C16H12Cl2HgN4O2 (P-1) was studied in r²SCAN+rVV10, where its B/G equals 2.63, its longitudinal wave speed cL equals 2.97 km/s, its transverse sound velocity equals 1.49 km/s, its average acoustic velocity equals 1.67 km/s, its T_Debye equals 226 K and its minimum lattice thermal conductivity equals 0.68 W m⁻¹ K⁻¹.
Within DFT-r2SCAN, hafnium titanate (HfTiO4) (I-4m2, #119) is found to have a mass per unit volume of 6.33 g/cc. Measurements on HfTiO4 (Pbcn) find a density of 7.21 g/cm³.
Within DFT-r2SCAN, Sr8Si11 (Imm2) is found to have a mean Sr Bader volume of 20.6 Å^3 and a mean Si Bader volume of 29.5 Å^3.
CaK4O9Si3 (Ama2, #40) was studied in r²SCAN + spin-orbit coupling, where its magnitude of the valence-band spin splitting equals 1 meV and its energy separation of the spin-split conduction bands equals 0.00 meV.
Within DFT-r2SCAN, Ga4Ru2Y3 (C2/m, #12) is found to have an Y 4d electron count per atom (filled states) of 1.9, a DOS-weighted average of E − EF over occupied Y 4d states of -2.19 eV, a Ru 4d electron count per atom (filled states) of 7.5, a DOS-weighted average of E − EF over occupied Ru 4d states of -2.00 eV, a Ga 4s electron count per atom (filled states) of 1.1 and a DOS-weighted average of E − EF over occupied Ga 4s states of -6.62 eV.
Within r²SCAN+U, FeMgO4Rh (P4_122, #91) is found to have a hole effective mass mh* in the (001) plane of 3.2 m₀ and a mh* along c of 4.6 m₀.
Cs2AgNbS4 (Fddd) was studied in r²SCAN+rVV10, where its n-type DOS effective mass equals 5.2 m₀, its conduction-band effective DOS at 300 K equals 3e+20 cm^-3, its energy separation between the two lowest conduction bands equals 0.00 eV, its hole effective mass equals 2.1 m₀, its hole DOS mass mdh equals 5.4 m₀ and its hole effective density of states (Nv) at 300 K equals 3.1e+20 cm^-3.
Within DFT-r2SCAN, Mg17SiZn11 (Cm, #8) is found to have a Bader partial charge averaged over Mg sites of 1.41 e, a Bader partial charge averaged over Zn sites of -1.99 e and a Bader partial charge averaged over Si sites of -2.11 e.
Within r²SCAN+U, Ca3Co2O7 (Cc, #9) is found to have a b-axis electron effective mass of 2.7 m₀ and an effective mass of electrons along the crystallographic c axis of 4.1 m₀.
Within DFT-r2SCAN, AgCd2GaO4 (I-42m, #121) is found to have a Bader partial charge averaged over Ag sites of 0.58 e, a Bader partial charge averaged over Cd sites of 1.24 e, a Bader partial charge averaged over Ga sites of 1.89 e and a Bader partial charge averaged over O sites of -1.24 e.
BaCaZn2 (P4/mmm, #123) was studied in DFT-r2SCAN, where its ε1 at 633 nm equals -6.9 and its imaginary part of the relative permittivity at 633 nm equals 11.
Within DFT-r2SCAN, La2PdSn3 (Pmm2, #25) is found to have an electric field gradient Vzz at Pd of 10.3 ×10²¹ V/m², an EFG asymmetry parameter η at the Pd site of 0.58, a magnitude of the Pd quadrupole coupling constant of 165 MHz and a highest ν_NQR(Pd) of 46.9 MHz.
Within DFT-r2SCAN, BaRh4B (P6/mmm) is found to have an orbital-resolved DOS at EF for Ba 5d (eV⁻¹ per Ba atom) of 0.22, an orbital-resolved DOS at EF for Rh 4d (eV⁻¹ per Rh atom) of 1.07 and an orbital-resolved DOS at EF for B 2p (eV⁻¹ per B atom) of 0.19.
BiGe4Ni2Y4 (C2/m, #12) was studied in DFT-r2SCAN, where its Ge 4p electron count per atom (filled states) equals 3.1, its DOS-weighted average of E − EF over occupied Ge 4p states equals -2.97 eV, its Bi 6s electron count per atom (filled states) equals 1.7, its DOS-weighted average of E − EF over occupied Bi 6s states equals -11.28 eV, its Bi 6p electron count per atom (filled states) equals 3.3 and its DOS-weighted average of E − EF over occupied Bi 6p states equals -3.30 eV.
AlHfIrRu (F-43m, #216) was studied in DFT-r2SCAN, where its computed band gap Eg equals 0.16 eV.
Sr3Au4Si2 (C2/m) was studied in DFT-r2SCAN, where its Im ε_inter at ħω = 0.5 eV equals 65, its Im ε_inter at ħω = 0.75 eV equals 58, its Im ε_inter at ħω = 1 eV equals 44, its Im ε_inter at ħω = 1.25 eV equals 23, its Im ε_inter at ħω = 1.5 eV equals 18 and its Im ε_inter at ħω = 2 eV equals 14.